Computed values

vdW-DF3-opt2 run on triclinic C16H10ZnN4O2 (space group P-1, triclinic) (remark: doubtful) finished: electron effective mass = 5.47 m_e
PET-MAD-S 1.6 (machine-learned potential) run on V4GaPb (space group P4/mmm) finished: bulk modulus = 138 GPa
DFT-r2SCAN run on gamma-Nb4N3 (space group I4/mmm, tetragonal), +4.5% shear strain between [001] and [100] finished: density of states within about 0.2 eV of the Fermi level = 0.358 states/eV per atom, energy relative to the unstrained cell = 8.082 meV/atom, shear stress = 4.788 GPa
DFT-r2SCAN run on tetragonal Ti4RuAu (space group P4/mmm, tetragonal), +3.6% uniaxial strain along [001] finished: reflectance at 589 nm = 59.17 %, refractive index at 589 nm = 3.764, extinction coefficient at 589 nm = 3.766, refractive index at 193 nm = 1.173, extinction coefficient at 193 nm = 2.414
PET-MAD-S 1.6 (machine-learned potential) run on triclinic HfTa2AlC4 (space group P1, triclinic), P1 order with 50% unlike pairs finished: volume = 11.1 Å³/atom
DFT-PBE run on orthorhombic Y2Mn5Rh3 (space group Cmc21, orthorhombic) finished: lattice constant a = 4.129 Å, lattice constant b = 24.07 Å, lattice constant c = 6.840 Å
MACE-MPA-0 (machine-learned potential) run on monoclinic CuZnAlSe3 (space group Cm, monoclinic) finished: lowest optical phonon at the zone centre (negative if imaginary) = 39.27 cm⁻¹
DFT-r2SCAN run on Ti3GaN (space group Cmcm) finished: elastic Debye temperature = 627.2 K
LAK run on YAP (YAlO3), +3% biaxial strain in the (100) plane, other dimensions held finished: computed smallest direct gap = 6.136 eV
TASK run on C10H7I2NO3S (space group P-1) (remark: doubtful) finished: hole mass (harmonic mean over directions) = 5.211 m_e
DFT-r2SCAN run on orthorhombic Fe2Co3Pt2Ni (space group Pmm2, orthorhombic) finished: lattice constant a = 2.847 Å, lattice constant b = 5.654 Å, lattice constant c = 6.129 Å, density = 12.41 g/cm³, mean distance to the nearest neighbour = 2.473 Å
DFT-PBEsol run on monoclinic TaNb2Co2Al7 (space group Cm, monoclinic), -0.75% uniaxial strain along [010] finished: density of states within about 0.4 eV of the Fermi level = 0.663 states/eV per atom, energy relative to the unstrained cell = 0.853 meV/atom, uniaxial stress, positive in tension = -2.286 GPa